Computed values

[DFT (r2SCAN)] Hf4NiB (Pc): total magnetic moment per atom = 0.00 μ_B/atom
[DFT-PBEsol] Ti2Zn3Si (Cmcm): total magnetic moment per atom = 0.00 μ_B/atom